Within rev-vdW-DF2, a C6H8 (1,3-cyclohexadiene) adlayer on Ru(0001) (1.02 nm² cell, chd: 1,3-cyclohexadiene) (remark: not checked against measurements; at best metastable in rev-vdW-DF2) is found to have an average adsorption energy per adsorbate at a coverage of 1.0 nm⁻² (negative if bound) of -2.48 eV.